DFT results

crystal, symmetry, system, theory, remark, result, measured
PdNiIn4, No. 69, -, DFT (PBEsol), -, density of states within about 0.4 eV of the Fermi energy 0.453 states/eV per atom, -
Pd2CuAl3, No. 164, -, r2SCAN meta-GGA, -, enthalpy of formation -0.70 eV/atom, -
FePt2Ni, I-4m2, -, DFT-LDA, -, magnetization M 1.04 μB/atom, -
RbScF2Cl2, No. 123, "neutral Cl-site vacancy (VCl), calculated in a cell of 24 atoms", r2SCANh, -, calculated widest band gap in the vicinity of the Fermi level 4.453 eV; calculated energy separation between the highest filled and lowest empty states 1.176 eV; net spin magnetisation per cell 1 Bohr magnetons; largest atomic spin magnetic moment 0.252 Bohr magnetons, -
(010)-oriented Pd4Cu3In2 surface, No. 12, 8.1 Å thick layer, DFT (PBEsol), -, calculated band gap 0.00 eV, -
CaAgGe2, P21/m, "(010) surface, 6.4 Å film", HSE06 hybrid DFT, doubtful, vacuum work function 3.56 eV, -
Fr2ScInBr6, No. 225, "Zn at the In position (ZnIn), substituted fraction x = 1/4", DFT (PBEsol), "doubtful: the moment doesn't fit the electron count, so bands are partly filled on this k-mesh", net spin magnetisation per cell 0.732 Bohr magnetons; largest atomic spin magnetic moment 0.252 Bohr magnetons, -
Ba2Y2TeSe3H2, No. 69, -, HSE06 hybrid DFT, -, formation energy referenced to the P4/mmm phases of BaYSe2H and BaYTe2H 13.23 meV/atom, -
IrO2, -, "(100)-oriented film, approximately 9 Å thick, with S on the outermost O sites", optB86b-vdW, -, density of states within about 0.2 eV of the Fermi energy 0.508 states/eV per atom, -
triclinic BiNbO4, -, "Ta at the Nb position (TaNb) (site 2 of 2), substituted fraction x = 1/4", DFT (PBEsol), -, substitution energy -0.63 eV, -
Y3Ir2Pd, No. 65, -, DFT-LDA, -, density of states within about 0.4 eV of the Fermi energy 0.468 states/eV per atom, -
ordered PtSSe0.5Te0.5, No. 8, "neutral S-site vacancy (VS) (site 2 of 4), calculated in a cell of 36 atoms", MS-PBEl, -, density of states within about 0.4 eV of the Fermi energy 0.246 states/eV per atom, -
(110)-oriented ScAgZn2 surface, No. 216, 9.0 Å thick layer, DFT (PBEsol), -, calculated band gap 0.00 eV, -
(11-20)-oriented BaMgAuAg surface, No. 160, 9.5 Å thick layer, r2SCAN meta-GGA, -, mean nearest-neighbour (NN) spacing 2.901 Å; separation of the film's two opposite outermost atomic planes 7.207 Å; minimum nearest-neighbour distance 2.681 Å, -
(111)-oriented Ni surface, -, 18.0 Å thick layer, DFT (PBEsol), -, density of states within about 0.2 eV of the Fermi energy 1.727 states/eV per atom; degree of spin polarisation around EF -80.31 %; largest atomic spin magnetic moment 0.668 Bohr magnetons, -
Sn2CdPb2SeTe4, No. 38, -, vdW-DF, doubtful: it includes the strain energy of another functional's geometry, formation energy referenced to the I4/mmm phases of Sn2Pb3SeTe4 and Sn2Cd3SeTe4 1.939 meV/atom, -
(10-10)-oriented Sr2Au3Al6 surface, No. 189, 20.6 Å thick layer, r2SCAN meta-GGA, -, vacuum work function 3.15 eV, -
Y6AlTe2, No. 189, -, DFT (PBEsol), -, enthalpy of formation -0.73 eV/atom, -
(010)-oriented Co2Ag3Al3 surface, No. 8, 4.3 Å thick layer, r2SCAN meta-GGA, doubtful, vacuum work function 4.16 eV, -
Sr4PbO5, No. 79, -, HSE06 hybrid DFT, -, calculated widest band gap in the vicinity of the Fermi level 3.748 eV; calculated energy separation between the highest filled and lowest empty states 3.748 eV, -
Pb6S5, C2/m, "In substituting for Pb (site 2 of 2), 1 in 18", HSE06 hybrid DFT, -, calculated energy separation between the highest filled and lowest empty states 0.000 eV, -
(110)-oriented CaLaYAg surface, No. 99, 5.1 Å thick layer, SevenNet-l3i5 (machine-learned potential), -, specific surface energy 0.46 J/m², -
(110)-oriented MgTaIr2 surface, No. 123, 6.3 Å thick layer, PET-OMAD-S (machine-learned potential), -, specific surface energy 2.37 J/m², -
ordered ScZr0.5Ti1.5NbC4, No. 12, -, HSE12s+SOC, doubtful: it includes the strain energy of another functional's geometry, formation energy referenced to the Imma phases of ScZr2NbC4 and ScTi2NbC4 31.12 meV/atom, -
BaO3, No. 41, -, HSE06 hybrid DFT, -, cell length a 6.028 Å; b-axis length 7.054 Å; length of lattice vector c 6.397 Å; crystallographic density Dx 4.526 g/cc; mean nearest-neighbour (NN) spacing 1.739 Å; minimum nearest-neighbour distance 1.425 Å, -
(101)-oriented CaCl2 surface, No. 136, 13.9 Å thick layer, HSE06 hybrid DFT, -, calculated band gap 6.36 eV, "bulk CaCl2 (Pnnm): band gap 10.5 eV (single crystal, XPS and quantum yield)"
NaLiCaBr4, No. 8, -, r2SCAN meta-GGA, -, incompressibility 16 GPa, -
ordered BaMg2In1.5Ga0.5, No. 115, "neutral Mg-site vacancy (VMg) (site 2 of 3), calculated in a cell of 30 atoms", r2SCAN meta-GGA, "doubtful: the average over energy may be far from the value at the Fermi level itself, and can even change the other way", density of states within about 0.4 eV of the Fermi energy 0.523 states/eV per atom, -
AuCu4, No. 71, "neutral Cu-site vacancy (VCu) (next to 1 Au and 11 Cu), supercell size: 35 atoms, chemical potential limit: Cu-rich", HSE06 hybrid DFT, doubtful: it includes the strain energy of another functional's geometry, formation enthalpy 1.03 eV, -
ScHfZr2N4, No. 10, "neutral Sc-site vacancy (VSc), calculated in a cell of 32 atoms", r2SCAN+SOC, -, density of states within about 0.4 eV of the Fermi energy 0.248 states/eV per atom, -
BaN6, No. 11, "Ge at the N position (GeN) (site 5 of 6), substituted fraction x = 1/48", r2SCAN meta-GGA, doubtful: this method may have relaxed the cell to another structure than the given one, substitution energy 3.91 eV, -
RhAu2Zn3, No. 123, -, HSE06 hybrid DFT, -, volume 15.1 Å³/atom, -